DFT results

RbAg2AuS2 [#12] was studied in r2SCAN+rVV10, where its m*_DOS (electrons) equals 0.71 m0, its effective DOS Nc (T = 300 K) equals 1.5e+19 cm⁻³, its gap to the next-higher conduction band equals 0.62 eV, its effective mass of holes equals 0.55 m0, its mh* (DOS) equals 0.61 m0 and its hole effective density of states (Nv) at 300 K equals 1.2e+19 cm⁻³.
CuNiF5 [#71] was studied in r2SCAN+U, where its m*_DOS (electrons) equals 13 m0, its effective DOS Nc (T = 300 K) equals 1.2e+21 cm⁻³, its energy difference from the first conduction band to the next with the same spin equals 0.05 eV, its effective mass of holes equals 6.5 m0, its mh* (DOS) equals 10 m0 and its hole effective density of states (Nv) at 300 K equals 8.2e+20 cm⁻³.